First-principles data

With r2SCAN, we obtain for H_O in a-InGaZnO$_4$ (cooling rate 3 K/ps) (Ga–H–In bridge in charge state +1, Ga–H 1.65 Å, H–In 2.02 Å, min. H···O separation 2.58 Å) (remark: a learned potential made the glass; this method's wavenumbers just missed their lab check) a highest hydrogen mode frequency, harmonic of 1568 cm⁻¹ and a q$_{Bader}$(H) of -0.46 e.